Calculations on SmAuAs2 in Pnma with DFT-r2SCAN yield a density of 9.65 g/cm^3, a signed distance to the hull of all other phases (positive above) of 56 meV per atom and an electronic density of states at the Fermi level N(EF) of 0.11 per eV per atom.
Calculations on CsGaS2-mC16 in C2/c with r2SCAN+rVV10 yield a density of 3.67 g/cm^3, a signed distance to the hull of all other phases (positive above) of 26 meV per atom and an E_coh per atom of 3.75 eV atom⁻¹.
With DFT-r2SCAN, we obtain for Hf8BC7 in Fm-3m a density of 12.50 g/cm^3, an E_coh per atom of 7.90 eV atom⁻¹ and an electronic density of states at the Fermi level N(EF) of 0.18 per eV per atom.
Calculations on ZnAgLaAs2 in P3m1, trigonal with r2SCAN+rVV10 yield a density of 6.82 g/cm^3, a signed distance to the hull of all other phases (positive above) of 29 meV per atom and an E_coh per atom of 3.85 eV atom⁻¹.